First-principles data

We ran PBE on LiLaTi2O6 (I-42m) and found that its atomic volume is 12 Å^3/atom.
When InGaPAs (#156) is calculated with PBE, the wavenumber of the lowest-lying optical phonon at the Brillouin zone centre (negative if imaginary) is 52.13 cm⁻¹.
When Li2NbBiO6 (R-3) (+1.5% uniaxial strain along [0001]) is calculated with PBEsol, the conduction-band effective mass is 0.72 m_0.
We ran vdW-DF-cx on FeZnSSe (Cm) (+2.4% biaxial strain in the (001) plane) and found that its magnetization M is 0.0 μB per atom.
We ran PBEsol on the strontium manganese titanium selenide SrMnTiSe₄ (#74) (-3% biaxial strain in the (001) plane) and found that its lattice constant a is 7.466 angstrom, its b is 7.672 angstrom, its lattice constant c is 11.85 angstrom, its crystal density is 4.957 g cm⁻³, its ⟨dNN⟩ is 2.541 angstrom and its min. Ti–1NN distance is 2.516 angstrom.
We ran r2SCAN on the calcium zirconium hafnium oxide Ca₂ZrHfO₆ (#225) (on the lattice of Sr2ZrHfO6) and found that its conduction-band effective mass is 0.54 m_0.
We ran mBJ on the barium calcium hafnium oxide BaCaHf₂O₆ (#123) (on the lattice of BaCaTi2O6) (remark: doubtful) and found that its directional harmonic mean hole mass ⟨1/mh*⟩⁻¹ is 1.338 m_0.
We ran PBE on As₂OTe₂ (#129) and found that its crystal density is 5.983 g cm⁻³, its ⟨dNN⟩ is 2.513 angstrom, its lattice constant a is 3.892 angstrom, its lattice constant c is 15.43 angstrom and its mean first-shell distance ⟨R⟩ for the As site is 2.547 angstrom.